Compound; Case; Functional; Remark; Shortest adsorbate–surface O–Al distance [Å]; Largest Δd(C-O) on adsorption [Å]
EtOH adsorbed on bare amorphous Al2O3; coverage 0.90 per nm², intact; r2SCAN+rVV10; "one small patch, and a learned potential made the glass; at best metastable, as a reacted form is lower in r2SCAN+rVV10"; 1.91; 0.037